First-principles data

We ran r2SCAN ΔSCF on r2SCAN+rVV10 geometries on a surface Si atom (bonded to 3 Si, and to N of the adsorbate; 0.4 Å below the adsorbate-free surface's top heavy atom) beside reacted SiH3(NiPr2) (split into C6H16NSi (on Si) and H (on Si)) on bare Si(100), with buckled dimers (p(2×2)) (coverage 0.85 per nm²) (remark: its lab check passed, but had no case like this; other products may be lower) and found that its core-level Si 2p3/2 binding energy (from the vacuum level of the adsorbate-free surface, calibrated to one measured line) is 105.31 eV, its core-level Si 2p3/2 binding-energy shift (relative to the substrate's own line) is 1.06 eV, its initial-state part of the Si 2p3/2 shift (relative to the substrate's own line) is 0.98 eV and its final-state (screening) part of the Si 2p3/2 shift (relative to the substrate's own line) is 0.08 eV.
When a surface Si atom (bonded to 4 Ni and Si, and to Cl of the adsorbate; level with the adsorbate-free surface's top heavy atom) beside intact adsorbed BCl3 on pristine (010) facet of Pnma NiSi (smallest lattice constant b) (coverage 0.89 per nm²) is calculated with RPBE ΔSCF on r2SCAN+rVV10 geometries (remark: its lab check passed, but had no case like this; the thin slab distorts; the surface is metastable, as it has a lower form; at best metastable, as a reacted form is lower), the core-level Si 2p3/2 binding energy (from the Fermi level, calibrated to one measured line) is 99.94 eV and the core-level Si 2p3/2 binding-energy shift (relative to the substrate's own line) is 0.26 eV.